We ran HSE06 on r²SCAN geometries on GaN (P63mc) with Se on 2.08% of the N sites (9.2×10²⁰ cm⁻³) (periodic array of neutral dopants, at the undoped r2SCAN lattice, no spin-orbit coupling) (remark: not checked against measurements) and found that its number of conduction-band electrons per donor is 1 and its calculated E_g (undoped host) is 3.197 eV.
We ran r²SCAN on β-Ga2O3 (C2/m) with F on 2.78% of the O sites (1.6×10²¹ cm⁻³) (periodic array of neutral dopants, site beside 3 Ga (1 of them tetrahedral), at the undoped r2SCAN lattice, site symmetry m, no spin-orbit coupling) (remark: not checked against measurements; another form is close in energy, and other methods may prefer it) and found that its number of conduction-band electrons per donor is 1.
We ran TASK on r²SCAN geometries on GaN:Sn (P63mc, [Sn] = 1.2×10²¹ cm⁻³, 2.78% of Ga sites) (without spin-orbit coupling, periodic arrangement of neutral dopant atoms, undoped bulk r2SCAN cell dimensions) (remark: not checked against measurements) and found that its number of conduction-band electrons per donor is 1.
When the F-43m InAs host with tellurium incorporated at 3.7% of the arsenic lattice positions (6.6×10²⁰ cm⁻³) (periodically arranged neutral impurities, cell dimensions from r2SCAN+rVV10 for the undoped crystal, no spin-orbit interaction) is calculated with HSE06 on r²SCAN geometries (remark: not checked against measurements), the number of conduction-band electrons per donor is 1 and the calculated E_g (undoped host) is 0.394 eV.